C9H10CuN6O (P-1) by r²SCAN+rVV10 => effective density of valence states at 300 K 7.4e+20 per cm³, distance to the next valence band of its spin 0.01 eV, distance to the valence top of the other spin 0.21 eV
Ce2Ir5B2 (R-3m) by r²SCAN => shear modulus 102 GPa, Young's modulus 266 GPa, Poisson ratio 0.30, density 15.3 g/cm³, hydrostatic bulk modulus 224 GPa, universal anisotropy index 0.50
Li5ReO6 (C2/m) by r²SCAN shifted to the HSE06 gap => onset of direct absorption at 1 per μm 3.82 eV, theoretical onset above band gap 0.21 eV, onset of direct absorption at 10 per μm 3.97 eV, direct absorption at 589 nm 0.00 per μm, efficiency of an ideal solar cell 0.5 μm thick by direct absorption 0.3 %
NaCaRuCl6 (P-31c) by r²SCAN+rVV10 => nearest neighbours (Ru–Cl) 2.38 Å, nearest neighbours (Ca–Cl) 2.71 Å, nearest neighbours (Na–Cl) 2.79 Å
LaNi3Zn2 (P6/mmm) by r²SCAN (remark: metallic, and in good metals electrons carry most of the heat) => bulk over shear modulus 2.13, longitudinal sound speed 4.94 km/s, transverse sound speed 2.66 km/s, mean sound speed 2.97 km/s, Debye temperature 356 K, minimum lattice thermal conductivity 0.93 W/(m K)
V3O6(AsO4) (P-4m2) by r²SCAN+rVV10 => electron mass (in the ab plane) 4.5 m_e, electron mass (along c) 29 m_e
Sr2PbCl6 (P42/mnm) by r²SCAN+rVV10 => energy above hull 82 meV/atom, cohesive energy 4.01 eV/atom, density 3.33 g/cm³, formation energy with spin-orbit coupling -2.325 eV/atom
La5Cu2Sn (I4/mcm) by r²SCAN => nearest neighbours (Cu–Cu) 2.96 Å, nearest neighbours (La–Cu) 3.06 Å, nearest neighbours (La–Sn) 3.39 Å